Q: What does r2SCAN+rVV10 give for the band of the rock of CH2 bonded to two C (mixed with the rock of CH2 bonded to C and N; the higher in wavenumber of 2 such; 2 modes per cell) at the reacting site after the step O-H* + SiMe3(NC4H8) → O-SiMe2(NC4H8)* + CH4 on amorphous SiO2 surface with 4.1 OH groups per nm² (simulation cell of 1.5 nm²) (remark: such values missed their lab check in r2SCAN+rVV10; one small patch, and a learned potential made the glass; the product may have lower forms)?
A: The harmonic wavenumber (intensity-weighted mean) is 857 cm-1.